First-principles data

With PBEsol on rescaled r²SCAN geometries, we obtain for an added boron atom in amorphous TiSi (in one cell, at the highest saddle of the easiest endless path, with nearby atoms Si 1.93, Si 2.01, Ti 2.27, Ti 2.38, Ti 2.42, Ti 2.58, Ti 2.85 Å away, without zero-point energy) (remark: not checked against measurements; for H in metallic glasses such barriers are mostly above the measured ones; a learned potential made the glass) an activation energy of permeation per atom, relative to α-rhombohedral B of 1.33 eV and a diffusion activation energy of 2.13 eV. Calculations on an extra C atom in amorphous W64B20N16 (in one cell, at the highest saddle of the easiest endless path, with nearby atoms B 1.57, B 1.66, W 2.07, W 2.09, W 2.18 Å away, without zero-point energy) with PBEsol on rescaled r²SCAN geometries (remark: not checked against measurements; a cell of the glass isn't fully settled; the settled glass's own saddles weren't calculated, which makes the barrier unsure; an unconverged hop may be higher; for H in metallic glasses such barriers are mostly above the measured ones; a learned potential made the glass) yield an activation energy of permeation per atom, from diamond of 2.11 eV and a diffusion activation energy of 2.43 eV. With RPBE on rescaled r²SCAN geometries, we obtain for an added boron atom in amorphous Ti₃₅Al₁₅N₅₀ (in one cell, at the highest saddle of the easiest endless path, with nearby atoms N 1.36, Ti 2.14, Ti 2.21, Ti 2.40 Å away, without zero-point energy) (remark: not checked against measurements; the glass itself settled at a saddle, which makes this unsure; for H in metallic glasses such barriers are mostly above the measured ones; a learned potential made the glass) an activation energy of permeation per atom, relative to α-rhombohedral B of 2.20 eV. Calculations on an extra O atom in amorphous NbN (in one cell, at the highest saddle of the easiest endless path, with nearby atoms Nb 2.16, Nb 2.19, Nb 2.23, N 2.42, Nb 2.51, Nb 2.62, Nb 2.70 Å away, without zero-point energy) with RPBE on rescaled r²SCAN geometries (remark: not checked against measurements; for H in metallic glasses such barriers are mostly above the measured ones; a learned potential made the glass) yield a per-atom activation energy of the permeation coefficient with spin-triplet O₂ gas as the reference of -0.91 eV and a diffusion activation energy of 2.52 eV.